Compound, Space group, System, Functional, Remark, ΔEf [eV]
Y3O, P6322, "neutral point defect N_i, 24-atom cell, Y-rich", MACE-MPA-0 (machine-learned potential), -, -3.28
Fe2CrCSn, P4/mmm, "neutral point defect Cr_Sn, 30-atom cell, from the pure elements", DFT (r2SCAN), doubtful: the cell may not be fully relaxed, 0.06
TaW2CN2, P3m1, "neutral point defect Vac_N (next to 3 Ta and 3 W), 24-atom cell, from the pure elements", DFT-PBEsol, -, 2.94
Hf2Nb2CN3, P4/mmm, "neutral point defect Hf_Nb, 32-atom cell, from the pure elements", r2SCAN+SOC, doubtful: it includes the strain energy of another functional's geometry, -1.51
CdHgZn2S4, P-42m, "neutral point defect Vac_Cd, 32-atom cell, from the pure elements", SevenNet-l3i5 (machine-learned potential), -, 2.79
Sn2Ge5Se2Te5, Cm, "neutral point defect Vac_Te (site 1 of 5), 42-atom cell, from the pure elements", r2SCAN+SOC, doubtful: it includes the strain energy of another functional's geometry, 2.22
ScHf3Zn8, P3m1, "neutral Zn vacancy (site 4 of 4), 36-atom cell, from the pure elements", hybrid DFT (HSE06), doubtful: it includes the strain energy of another functional's geometry, 1.88
Mo3VS6Se2, Pm, "neutral Se-on-S antisite (site 2 of 6), 24-atom cell, from the pure elements", HSE06+D3(BJ), doubtful: it includes the strain energy of another functional's geometry, 0.41